{"compound": "tetragonal BaO3Ti", "system": "substitutional Li on the Ti site", "method": "DFT-r2SCAN", "remark": "the perfect host is probably unstable at 0 K; this charge state isn't settled", "nearest-neighbour distance dNN of Li (neighbour: O), charge 0 [Å]": 1.86, "Li dopant offset from the lattice site at q = 0 [Å]": 0.57}
{"compound": "cuprite Cu2O", "system": "Cl-Cl pair (Cl_O–Cl_O), charge -2, atom: Cl with 4 Cu at 2.17 to 2.54 Å and 1 O at 2.77 Å, part of the defect", "method": "PBEsol ΔSCF on r2SCAN geometries", "remark": "such values missed their lab check, which had only other elements", "Cl 2p core-level shift with respect to Cl_O in the +1 charge state [eV]": -3.92}
{"compound": "Al(CH3)3 on Al/Ir-terminated IrAl(110) in the presence of preadsorbed CH2CHCH2 (2.9 × 10¹⁴ cm⁻²)", "system": "supercell area of 1.02 nm²", "method": "rev-vdW-DF2", "remark": "a bond is so stretched that an adsorbate may be little more than its pieces; an adsorbed state may be short-lived; it may split as it lands", "d_min(Al–Ir), adsorbate Al to surface Ir [Å]": 2.48, "shortest Al-Al bond length at the adsorbate/surface interface [Å]": 3.13, "d_min(C–Ir), adsorbate C to surface Ir [Å]": 2.19, "longest Al-C bond length in the adsorbate [Å]": 2.01}
{"compound": "diamond (C)", "system": "substitutional Cd, charge +1, spin 3/2, about Td symmetry, nucleus: C with 3 C at 1.49 Å and 1 Cd at 1.92 Å, with the most spin, mean of 4 alike", "method": "r2SCAN on HSE06 geometries", "remark": "in a test radical the isotropic part was over 25% off the all-electron value", "carbon-13 contact hyperfine coupling [MHz]": 27.4, "dipolar ¹³C hyperfine coupling constant T (A∥ = a_iso + 2T) [MHz]": 17.9}
{"compound": "H2* → 2 H* on aluminum/scandium-terminated Al3Sc(111) precovered with 6.0 iodine atoms per square nanometre", "system": "supercell area of 1.16 nm²", "method": "r2SCAN+rVV10//rev-vdW-DF2", "remark": "the same calculation in rev-vdW-DF2 missed its lab check on clean surfaces' barriers; it binds differently on the clean surface", "change in apparent activation energy relative to the clean surface, both measured from the gas phase [eV]": 0.16}
{"compound": "beta-N4Si3", "system": "Mg-Si pair (Mg_Si–Si_N), charge -1, C1 symmetry, local vibrational mode: the 6th highest of 6, mostly of atoms other than the defect's Mg, in a phonon gap", "method": "DFT-r2SCAN", "remark": "the structure may be metastable in r2SCAN", "modal KE fraction (N neighbour, 2.50 Å from defect Mg)": 0.36, "kinetic energy distribution (KED) fraction for one nitrogen atom in the vicinity of the defect": 0.17, "mode kinetic energy fraction on the top contributor of 3 nearby Si atoms": 0.08, "modal KE fraction (N neighbour, 1.94 Å from defect Mg)": 0.07, "fraction of the mode's kinetic energy on a nearby Si atom (2nd largest contribution among 3 such atoms)": 0.06, "squared amplitude of the normalized mass-weighted eigenvector on a nearby Si atom (3rd largest value among 3 such atoms)": 0.05}
{"compound": "monoclinic HfO2", "space_group": "P2_1/c", "system": "Ti-N pair (Ti_Hf–N_i), spin-polarized, total moment 0 μB at charge state +1 and 1 μB at charge state 0, not the lowest-energy structure but a metastable one at charge state 0", "method": "DFT-r2SCAN", "remark": "one charge is never the lowest (negative U); such energies were too low in their lab check", "vertical emission energy for recombination of a conduction band electron with the defect in charge state +1 [eV]": 0.64, "optical ionization energy (vertical) for electron detrapping from charge 0 [eV]": 2.33}
{"compound": "low-density amorphous InGaZnO4 (5.24 g/cm³)", "system": "O atom (bonded to 2 In and 1 Ga; to 3 In and 1 Ga without the defect; 3.14 Å from the defect) at an O vacancy with one H 3.1 Å away (charge -1; as H on metal; the missing O was bonded to 1 In, 2 Ga and 1 Zn; the metals nearest to the vacant site are Zn at 1.6 Å, In at 2.0 Å, Ga at 2.3 Å, In at 3.2 Å and Ga at 3.4 Å)", "method": "DFT-r2SCAN", "remark": "not checked against measurements; a learned potential made the glass; it may ionize in a larger cell; metals trap two of the electrons, and in HSE06 such forms are almost never as stable as charge +1; without the cell's charged background, about 0.2 eV higher per unit of positive charge; with the core hole its sign may differ", "initial-state O 1s core-level binding energy shift relative to the O average in the defect-free film [eV]": 0.14, "change in the atom's initial-state O 1s binding energy on introducing the defect [eV]": 0.04}
{"compound": "wurtzite GaN", "space_group": "P63mc", "system": "Ca on Ga's site next to interstitial Li, charge +1, spin 1/2, about Cs symmetry, nucleus: Ga with 4 N at 1.93 to 1.95 Å, 4.6 Å from the atom with the most spin, mean of 2 alike", "method": "PBEsol on HSE06 geometries", "remark": "the isotropic part lacks core polarization", "isotropic hyperfine parameter a(⁶⁹Ga) [MHz]": -9.40, "anisotropic part (A∥ − a_iso)/2 of the ⁶⁹Ga hyperfine interaction [MHz]": 3.43}
{"compound": "single adatom of Al at a step of type A (square microfacet) on Co(0001)", "method": "transition-state theory on RPBE", "remark": "the same calculation in r2SCAN+rVV10 missed its lab check on barriers; only a scale, as the barrier is under 3 kT", "rate constant k(25 °C) per path for terrace hops [s⁻¹]": 5.7e+11, "rate constant k(100 °C) per path for terrace hops [s⁻¹]": 7.4e+11, "rate constant k(250 °C) per path for terrace hops [s⁻¹]": 9.9e+11, "rate constant k(400 °C) per path for terrace hops [s⁻¹]": 1.2e+12}
{"compound": "amorphous In-Ga-Zn-O (In:Ga:Zn = 1:2:1)", "system": "Ga atom (bonded to 4 O; 3.78 Å from the defect) at an O vacancy holding one H (charge +1; as H on metal; the missing O was bonded to 2 In, 1 Ga and 1 Zn; nearest metals Zn at 2.0 Å, In at 2.2 Å, In at 2.3 Å, Ga at 2.5 Å and In at 3.3 Å)", "method": "DFT-r2SCAN", "remark": "not checked against measurements; a learned potential made the glass; without the cell's charged background, about 0.2 eV higher per unit of positive charge; with the core hole its sign may differ", "initial-state Ga 1s core-level binding energy shift relative to the Ga average in the defect-free film [eV]": -0.44, "change in the atom's initial-state Ga 1s binding energy on introducing the defect [eV]": -0.24}
{"compound": "w-AlN", "system": "Ca-Zr pair (Ca_Al–Zr_Al), charge +1, spin 1/2, about C1 symmetry, nucleus: Al with 4 N at 1.85 to 1.90 Å, 1.9 Å from the atom with the most spin, the lower in isotropic coupling's size of 2 such", "method": "r2SCAN on HSE06 geometries", "remark": "the isotropic part lacks core polarization", "isotropic hyperfine parameter a for ²⁷Al [MHz]": -25.5, "axial part b of the aluminum-27 hyperfine interaction (A∥ = A_iso + 2b) [MHz]": 0.49}
{"compound": "MgO", "space_group": "Fm-3m", "system": "Ga-Li pair (Ga_Mg–Li_Mg), charge +1, spin 1/2, about Cs symmetry, nucleus: Mg with 6 O at 2.00 to 2.22 Å, 2.22 Å from the atom with the most spin", "method": "DFT-HSE06", "remark": "HSE06, which gave the structure, may spread the hole too far; the isotropic part lacks core polarization", "²⁵Mg A-tensor eigenvalue closest to zero [MHz]": 5.03, "intermediate-magnitude principal value of the ²⁵Mg hyperfine tensor [MHz]": 6.91, "²⁵Mg HFC principal component Aii (largest in magnitude) [MHz]": 6.91}
{"compound": "aqueous cleavage of the Si-O bond of Si(OH)3-OH by water (helped by ethylenediamine)", "system": "extra explicit waters: 3, etchant: 1 M, mechanism: associative", "method": "r2SCAN-D4/SMD//B3LYP-D4", "remark": "this method missed its lab check; the change with temperature is unreliable", "lg(k/s⁻¹) per bond from Eyring theory at 80 °C and c(etchant) = 1 mol/L": 5.1}
{"compound": "the gas-phase oxidative addition IrCp + H2O → IrHCp(OH)", "method": "PW6B95-D3(BJ)//ωB97X-D3(BJ)", "remark": "the same calculation in ωB97M-V missed its lab check on activation energies; strong spin-orbit coupling is left out", "enthalpy barrier at 298 K with respect to the free reactants on the triplet potential energy surface [kJ mol⁻¹]": -34.5}
{"compound": "aqueous conversion of [Sn(C2H9N2)(OH)(H2O)3]²⁺ (roughly square pyramidal, singlet, ligand bound by 1 amine N, protonated at amine N) to [Sn(C2H9N2)(OH)(H2O)2]²⁺ (seesaw, singlet, ligand bound by 1 amine N, protonated at amine N)", "system": "balanced by liquid water; ligand, in any protonation state: ethylenediamine", "method": "LC-ωPBE-D3(BJ)/SMD//B3LYP-D4 with no outer waters", "remark": "not checked against measurements", "standard free energy change ΔG° at 25 °C [kJ mol⁻¹]": -10.9}